DFT results

Q: What does hybrid DFT (HSE06) give for Ta in an interstitial position in m-hafnium dioxide (spin magnetic moments of 1 and 0 μB in charge states 0 and -1, respectively) (remark: such values missed their lab check)?
A: The structural relaxation energy of the q = 0 state from the atomic positions of the q = -1 state is 0.63 eV, the Huang–Rhys factor for lattice relaxation after the charge-state change -1 → 0, evaluated in charge state 0 is 17, the effective vibrational quantum ħΩ at charge 0 along the generalized coordinate Q between charge states 0 and -1 is 26 meV, the structural relaxation energy of the q = -1 state from the atomic positions of the q = 0 state is 0.61 eV, the Huang–Rhys factor for lattice relaxation after the charge-state change 0 → -1, evaluated in charge state -1 is 16 and the effective vibrational quantum ħΩ at charge -1 along the generalized coordinate Q between charge states 0 and -1 is 25 meV.